DFT results

| compound | theory | shortest Be-O distance, centre to ligand [Å] | longest Be-O bond length, centre to ligand [Å] | IAO charge on the central Be [e] | net Bader charge on the Be center [e] | d(M···M), M = central atom [Å] |
|---|---|---|---|---|---|---|
| gaseous [Be(OEt)2]2 | PBE0-D3(BJ) | 1.451 | 1.578 | 1.62 | 1.73 | 2.201 |